Calculated properties

| Crystal | System | Method | Net spin on the atom (in its Voronoi cell) [electrons] |
|---|---|---|---|
| baddeleyite-type hafnium oxide | Zr_Hf-V_O pair, charge +1, spin 1/2, on the O site with 3 Hf at a mean 2.08 Å, about C1 symmetry, nucleus: Hf with 6 O at 2.03 to 2.22 Å, 3.43 Å from the atom with the most spin | r2SCAN on HSE06 geometries | 0.181 |
| 4H-silicon carbide | Os_Si, 4H polytype, charge +2, spin 1, on the quasi-cubic site of Si, about C3v symmetry, nucleus: Si with 4 C at 1.87 to 1.94 Å, 3.16 Å from the atom with the most spin, mean of 9 alike | r2SCAN on HSE06 geometries | 0.027 |